t-HfO2 (101) slab in vacuum (P42/nmc, 6 cation layers), indexed on a 3.6 × 3.6 × 5.2 Å cell, 1×2 cell, bare, doped with 2 Al for Hf and 1 O vacancy per 89 Å² cell, dopants in the second cation layer by LDA on r²SCAN+rVV10 geometries (remark: the same calculation in r2SCAN+rVV10 missed its lab check; the doped film is only metastable; the doped film is only metastable with the dopants in the middle) => Al segregation energy ΔE_seg (mid-film reference, negative when energetically preferred) -0.438 eV per Al
substrate-free ZrO2 film 6 cation layers thick, cut parallel to the (-111) plane of the monoclinic P21/c crystal, adsorbate-free, 2 Al substituted for Zr and 1 O removed per 44 Å² cell, Al one cation layer below the outermost by PBEsol on r²SCAN+rVV10 geometries (remark: the same calculation in r2SCAN+rVV10 missed its lab check; the doped film is only metastable with the dopants in the middle) => Al segregation energy ΔE_seg (mid-film reference, negative when energetically preferred) -0.433 eV per Al